Crystal & Space group & System & Theory & Remark & Calculated bandgap [eV] & experiment \\
\hline
monoclinic Hf2GeS4Se2 & Cm & on the lattice of Hf2ZrS4Se2 & LDA & - & 0.0 & - \\
cubic Ca3AsBr3 & Pm-3m & - & LDA & - & 1.3 & - \\
cubic PdCd & Pm-3m & on the lattice of PdIn & HSEsol & - & 0.0 & - \\
hexagonal TiN & P6_3/mmc & started as P63/mmc & HSE06 & - & 0.0 & TiN (phase not stated): band gap 0 eV (metallic, no gap) \\
Pt4AgTiCu4 & Pmmm & at 20 GPa & HSE06 & - & 0.0 & - \\
monoclinic Cs4AuCuAs2 & C2/m & +0.75% uniaxial strain along [100] & HISS & - & 1.7 & - \\
monoclinic In2Ga3As4Sb & Cm & - & LDA & - & 0.0 & - \\
cubic Fr2NaGaF6 & Fm-3m & - & HSE06 & - & 7.7 & - \\
ZrVC & Cmmm & - & PBEsol+DMFT & - & 0.0 & - \\
orthorhombic HfPd2Au & Fmmm & - & HSE06 & - & 0.0 & - \\
trigonal ordered WSe1.5Te0.5 & P3m1 & -1.5% biaxial strain in the (0001) plane & M06-SX & - & 1.6 & - \\
monoclinic RbKZnSn & P2_1/m & +3.6% biaxial strain in the (001) plane, other dimensions held & HSE06 & doubtful: the k-points may have missed a band edge, or a crossing of bands & 0.7 & - \\